First-principles data

| Crystal | Space group | System | Theory | Remark | Result |
|---|---|---|---|---|---|
| FeRh4AuGa2 | No. 123 | neutral Fe on the Ga site (FeGa) (next to 4 Fe and 8 Rh), 32-atom supercell, referenced to the pure elements | r2SCAN | doubtful: it relaxed to a cell whose proportions differ from the given one's by over 8% | energy of formation 1.12 eV |
| Ir3Pt | R-3m | (11-20) surface, 6.8 Å film | r2SCAN | - | density of states N(E) averaged over approximately EF ± 0.2 eV 1.325 states/eV per atom |
| Ta2NbWC4 | P4mm | - | HSE06 | doubtful: it includes the strain energy of another functional's geometry | formation energy per atom -0.47 eV atom⁻¹ |
| La2H5 | No. 141 | - | MS1 | doubtful: it includes the strain energy of another functional's geometry | formation energy per atom -0.71 eV atom⁻¹ |
| TiNb3C2P2(11-20) surface | No. 156 | t_film = 4.9 Å | r2SCAN | - | density of states N(E) averaged over approximately EF ± 0.2 eV 0.458 states/eV per atom |
| Ti2AlO5(001) surface | No. 63 | t_film = 14.5 Å | r2SCAN | - | ⟨dNN⟩ 1.857 Å; slab thickness between the outermost nuclei 12.44 Å; minimum interatomic distance 1.719 Å |
| YH2Cl(11-20) surface | No. 191 | t_film = 3.8 Å | LDA | - | electron affinity 3.69 eV |
| VIr2 | I41/amd | (001) surface, 11.5 Å film | PBEsol | - | density of states N(E) averaged over approximately EF ± 0.2 eV 1.063 states/eV per atom; maximum spin magnetic moment on a single atom 0.000 μ_B |